As1 B1 O4 in C2221, orthorhombic by DFT (r2SCAN) -> density 3.74 g/cm³, cohesive energy 5.21 eV/atom [experimental value: As1 B1 O4 (tetragonal, I-4): density 3.64 g/cm³ (298 K)]
RbTbS2 in R-3m by DFT (r2SCAN) -> density 4.64 g/cm³, energy above competing phases -197 meV/atom
rock-salt MgS in Fm-3m, cubic by r2SCAN+rVV10 -> density 2.69 g/cm³, energy above competing phases -847 meV/atom, cohesive energy 4.14 eV/atom [experimental value: density 2.68 g/cm³ (pycnometry), cohesive energy 739 kJ/mol (heats of formation)]
Hf2 Li12 Mg3 N18 Zr7 in C2/m, monoclinic by DFT (r2SCAN) -> density 5.32 g/cm³, energy above competing phases 8 meV/atom, cohesive energy 5.28 eV/atom
Ir8 K1 O48 Sr15 Ta8 in R3, rhombohedral by DFT (r2SCAN) -> density 8.41 g/cm³, energy above competing phases 11 meV/atom, cohesive energy 6.20 eV/atom, states at Fermi level 0.24 per eV per atom
Ac1 Te3 in P21/m, monoclinic by r2SCAN+rVV10 -> density 6.53 g/cm³, energy above competing phases 209 meV/atom, cohesive energy 3.89 eV/atom, states at Fermi level 0.27 per eV per atom
B1 O1 Ti2 in Pmmm, orthorhombic by DFT (r2SCAN) -> density 5.07 g/cm³, energy above competing phases 46 meV/atom, cohesive energy 6.42 eV/atom, states at Fermi level 0.40 per eV per atom
Ca7 Cd1 O8 in Fm-3m, cubic by DFT (r2SCAN) -> density 3.96 g/cm³, energy above competing phases 0 meV/atom, cohesive energy 5.38 eV/atom
Ac1 O4 V1 in I41/amd, tetragonal by DFT (r2SCAN) -> density 5.79 g/cm³, cohesive energy 6.55 eV/atom
Mo3 Se4 in R-3, rhombohedral by DFT (r2SCAN) -> density 6.46 g/cm³, energy above competing phases 38 meV/atom, cohesive energy 4.46 eV/atom, states at Fermi level 0.51 per eV per atom [experimental value: density 6.8 g/cm³ (X-ray density from lattice parameters)]
Au1 Mo1 O6 V1 in P21/m, monoclinic by r2SCAN+U -> density 5.44 g/cm³
Al1 Ca1 Mg1 in Imma, orthorhombic by DFT (r2SCAN) -> density 2.09 g/cm³, energy above competing phases 35 meV/atom, cohesive energy 2.68 eV/atom, states at Fermi level 0.55 per eV per atom
As3 Ba1 Rh6 Si1 in P-6m2, hexagonal by DFT (r2SCAN) -> density 9.57 g/cm³, energy above competing phases 49 meV/atom, cohesive energy 5.08 eV/atom, states at Fermi level 0.43 per eV per atom
Cs1 Li3 Mg1 Te3 in Cmme, orthorhombic by r2SCAN+rVV10 -> density 3.94 g/cm³, energy above competing phases 31 meV/atom, cohesive energy 3.08 eV/atom
Ca1 Hg1 O14 Ta3 Tl3 in C2/c, monoclinic by r2SCAN+rVV10 -> density 9.31 g/cm³, cohesive energy 5.59 eV/atom
CuGa5Se4 in I-4 by r2SCAN+rVV10 -> density 4.95 g/cm³, energy above competing phases 238 meV/atom, cohesive energy 3.34 eV/atom
Lu1 O3 Rh1 in R-3, rhombohedral by DFT (r2SCAN) -> density 8.98 g/cm³, energy above competing phases 131 meV/atom, cohesive energy 5.94 eV/atom
Ge1 Mg38 O40 in Cmmm, orthorhombic by hybrid DFT (HSE06) -> density 3.67 g/cm³, energy above competing phases 20 meV/atom
Be3 S1 Se3 Zn1 in Pmn21, orthorhombic by r2SCAN+rVV10 -> density 4.27 g/cm³, energy above competing phases 32 meV/atom, cohesive energy 4.02 eV/atom
Fe1 Sb1 Ti1 in P42/mmc, tetragonal by DFT (r2SCAN) -> density 6.98 g/cm³, energy above competing phases 111 meV/atom, cohesive energy 4.23 eV/atom, states at Fermi level 0.56 per eV per atom
F8 Mn1 Ni1 in C2/m, monoclinic by r2SCAN+rVV10 -> density 3.95 g/cm³, energy above competing phases 38 meV/atom, cohesive energy 3.62 eV/atom
orthorhombic PdS2 in Pbca by rev-vdW-DF2 -> density 4.93 g/cm³, energy above competing phases -27 meV/atom, states at Fermi level 0.07 per eV per atom [experimental value: density 4.91 g/cm³]
Ag1 C1 O3 in Cmcm, orthorhombic by DFT (r2SCAN) -> density 4.09 g/cm³, energy above competing phases 32 meV/atom, cohesive energy 4.67 eV/atom
B4 Ba3 In3 N4 Sn1 in P3m1, trigonal by DFT (r2SCAN) -> density 4.79 g/cm³, cohesive energy 5.01 eV/atom, states at Fermi level 0.25 per eV per atom
O4 Pt1 Sr2 in Pbam, orthorhombic by DFT (r2SCAN) -> density 7.22 g/cm³, energy above competing phases 59 meV/atom, cohesive energy 5.01 eV/atom
Hf2 Li2 Mg1 N4 in R-3m, rhombohedral by DFT (r2SCAN) -> density 7.95 g/cm³, energy above competing phases 9 meV/atom, cohesive energy 5.57 eV/atom
Te2 Zr1 in P-3m1, trigonal by vdW-DF-cx -> density 6.65 g/cm³, energy above competing phases -44 meV/atom, states at Fermi level 0.35 per eV per atom [experimental value: density 6.38 g/cm³]
N10 V2 W7 in P4/mbm, tetragonal by DFT (r2SCAN) -> density 12.30 g/cm³, cohesive energy 6.55 eV/atom, states at Fermi level 0.218 per eV per atom
Ag1 Mo1 O3 in R-3c, rhombohedral by DFT (r2SCAN) -> density 7.19 g/cm³, energy above competing phases 142 meV/atom, cohesive energy 4.92 eV/atom
Ca1 Hg2 in P6/mmm, hexagonal by DFT (r2SCAN) -> density 9.69 g/cm³, energy above competing phases -35 meV/atom, cohesive energy 1.53 eV/atom, states at Fermi level 0.42 per eV per atom
Cu1 Na1 O2 in C2/m, monoclinic by r2SCAN+U+rVV10 -> density 4.55 g/cm³, energy above competing phases 25 meV/atom
Ni2 Os1 Te6 in P-31m, trigonal by DFT (LDA) -> density 8.92 g/cm³, energy above competing phases 85 meV/atom, states at Fermi level 0.62 per eV per atom